First-principles data

Within r²SCAN+D3(BJ), trigonal TaWS2Se2 (P3m1) is found to have a lowest optical phonon at the zone centre (negative if imaginary) of 21.01 cm⁻¹.
Within HSE06, tetragonal ordered In0.2Al0.8P0.6As0.4 (I-4m2) is found to have a lowest optical phonon at the zone centre (negative if imaginary) of 59.99 cm⁻¹.
Ba2Ga (I4/mmm) was studied in LDA, where its lowest optical phonon at the zone centre (negative if imaginary) equals 70.39 cm⁻¹.
FeRh3Al2 (P4/mmm) was studied in r²SCAN, where its lowest optical phonon at the zone centre (negative if imaginary) equals 118.2 cm⁻¹.
rhombohedral Sr2PtNi3 (R-3m) was studied in HSE06, where its lowest optical phonon at the zone centre (negative if imaginary) equals 79.73 cm⁻¹.
tetragonal ordered Cd0.25Mg0.75O (P-4m2) was studied in optB88-vdW, where its lowest optical phonon at the zone centre (negative if imaginary) equals 88.53 cm⁻¹.
WAu2 (Immm) was studied in PET-OMat-S (machine-learned potential), where its lowest optical phonon at the zone centre (negative if imaginary) equals 70.54 cm⁻¹.
tetragonal Sr4ZnO5 (I4) was studied in PBEsol, where its lowest optical phonon at the zone centre (negative if imaginary) equals -88.27 cm⁻¹.
rhombohedral In5Al2As4P3 (R3m) (+6.75% [1-100]/[0001] shear strain) was studied in PET-MAD-S 1.6 (machine-learned potential), where its lowest optical phonon at the zone centre (negative if imaginary) equals 27.55 cm⁻¹.
rhombohedral YZnSbO (R-3m) was studied in MACE-MPA-0 (machine-learned potential), where its lowest optical phonon at the zone centre (negative if imaginary) equals 52.77 cm⁻¹.
Within HSE06, Heusler Co2MnGa (-2% biaxial strain parallel to (111)) (remark: doubtful) is found to have a lowest optical phonon at the zone centre (negative if imaginary) of 179.4 cm⁻¹.
CsIF6 (R-3m) was studied in r²SCAN, where its lowest optical phonon at the zone centre (negative if imaginary) equals -79.05 cm⁻¹, its mean electronic relative permittivity equals 2.206, its long-wavelength refractive index (mean over directions) equals 1.485 and its birefringence (extraordinary less ordinary index) equals 0.005.
Within PBEsol, LaSc2N (R-3m) is found to have a lowest optical phonon at the zone centre (negative if imaginary) of 14.67 cm⁻¹.
Within r²SCAN, tetragonal ordered Mg0.5Zn0.5S0.5Se0.5 (P-4m2) (+3% biaxial strain parallel to (001)) is found to have a lowest optical phonon at the zone centre (negative if imaginary) of 60.79 cm⁻¹, a mean electronic relative permittivity of 4.918, a long-wavelength refractive index (mean over directions) of 2.218 and a birefringence (extraordinary less ordinary index) of -0.062.
Within PBEsol, trigonal NbW2AlN4 (P3m1) is found to have a lowest optical phonon at the zone centre (negative if imaginary) of 32.49 cm⁻¹.
Within r²SCAN, tetragonal Pd8Te (I4/mmm) is found to have a lowest optical phonon at the zone centre (negative if imaginary) of 62.80 cm⁻¹.
Within HSE06, NiAs-type IrSn (+1.5% biaxial strain parallel to (11-20), zero out-of-plane strain) is found to have a lowest optical phonon at the zone centre (negative if imaginary) of 97.79 cm⁻¹.
rhombohedral Hf2V3Pt (R-3m) (uniaxial strain ∥ [0001]: +1.5%, transverse dimensions constant) was studied in r²SCAN, where its lowest optical phonon at the zone centre (negative if imaginary) equals 107.2 cm⁻¹.
Within MACE-MPA-0 (machine-learned potential), hexagonal Eu2PdCuP2 (P-6m2) is found to have a lowest optical phonon at the zone centre (negative if imaginary) of 70.31 cm⁻¹.
orthorhombic PbSi4C (Imm2) (under uniaxial strain of -3.6% in the [010] direction) was studied in r²SCAN, where its lowest optical phonon at the zone centre (negative if imaginary) equals 71.14 cm⁻¹.
tetragonal CrFe2Pd2 (I4/mmm) (P = 3 GPa) was studied in PET-OMat-S (machine-learned potential), where its lowest optical phonon at the zone centre (negative if imaginary) equals 92.69 cm⁻¹.
NbAl5 (Amm2) was studied in PBEsol, where its lowest optical phonon at the zone centre (negative if imaginary) equals 107.2 cm⁻¹.
Experiment gives unstrained CdS (wurtzite, P63mc) an electronic permittivity of 5.4 and a refractive index of 2.506 (at 589 nm, 293 K). Within r²SCAN+D3(BJ)-ATM, wurtzite CdS (P63mc) (+2% uniaxial strain along [0001]) is found to have a lowest optical phonon at the zone centre (negative if imaginary) of 41.62 cm⁻¹, a mean electronic relative permittivity of 5.410 and a long-wavelength refractive index (mean over directions) of 2.326.
tetragonal YFe2Ga2C (P4/mmm) (+3% biaxial strain parallel to (001), zero out-of-plane strain) was studied in SOGGA, where its lowest optical phonon at the zone centre (negative if imaginary) equals 124.2 cm⁻¹.